Calculated properties

r2SCAN ΔSCF run on sapphire (Al2O3), point defect Mo(i), charge 0, atom: Al with 6 O at 1.82 to 2.04 Å, 4.7 Å from the defect (remark: such values missed their lab check, which had only other elements) finished: Al 2p XPS chemical shift relative to the defect-free host = 0.32 eV, initial-state contribution to the Al 2p core-level shift relative to the perfect crystal = 0.35 eV, screening contribution to the Al 2p binding-energy shift with respect to the pristine crystal = -0.03 eV
ωB97M(2)//PBE0-D3(BJ) run on gas-phase reaction PMe2(SMe) → PMe2 + SMe (remark: not checked against measurements) finished: bond dissociation enthalpy (BDE) at 298 K = 282.9 kJ mol⁻¹